First-principles data

We ran r2SCAN+rVV10 on a free-standing (100) film of 6 cation layers cut from polar orthorhombic (Pca21) ZrO2 (polar axis c, 1×2 cell, bare, doped with 2 In for Zr and 1 O vacancy per 51 Å² cell, dopants in the outermost cation layer) (remark: not checked against measurements; the doped film is only metastable) and found that its avg. effective CN of In is 4.25, its ⟨d_bond⟩ of In is 2.067 Å, its average atoms-in-molecules (AIM) charge on indium is 1.88 e, its distance between the two closest In atoms is 3.63 Å, its minimum In–oxygen vacancy separation is 2.48 Å and its mean Δ(bond vector) far from dopants is 0.01 Å.